Computed values

[r2SCAN+D3(BJ)-ATM+SOC] NbMoSe2S2 [P-6m2]: density of states N(E) averaged over approximately E_F ± 0.4 eV = 0.381 states/eV per atom
[PBEsol] tetragonal YSc2N3 [I4/mmm], ε_biax = -1.5% in the (110) plane: strain along the (110) plane normal = 0.760 %
[PBE] CuZnGaSb2 [Pmmm] (remark: doubtful): density of states at the Fermi level = 0.450 states/eV per atom
[PBEsol] tetragonal B4AsPN2 [P-42m] (remark: without LO-TO splitting): highest-frequency Γ mode without LO–TO splitting = 964 1/cm
[PBE] tetragonal Pb2HfTiO6 [P4/mmm] (remark: without LO-TO splitting): highest-frequency Γ mode without LO–TO splitting = 715 1/cm
[PBE+D3(BJ)] hexagonal NbMoS4 [P-6m2], ε_biax = +1.5% in the (0001) plane: average volume per atom = 18.5 Å³ per atom
[PET-OMAD-S (machine-learned potential)] cubic SiGa [Fm-3m]: average volume per atom = 17.3 Å³ per atom
[LDA] monoclinic CaMnTe2 [C2/m] (remark: doubtful: it includes the strain energy of another functional's geometry): heat of formation = -0.77 eV per atom
[PBE] TiMoSi2 [P21/m], -1.2% uniaxial strain along [001]: computed band gap = 0.00 eV
[PBE] trigonal AgCu2Sb [P3m1]: average volume per atom = 17.7 Å³ per atom
[MACE-MPA-0 (machine-learned potential)] cubic TiWCo4 [F-43m]: average volume per atom = 12.2 Å³ per atom
[LAK] orthorhombic GaAl2N3 [C222]: hole eff. mass (directional harmonic avg.) = 0.673 m0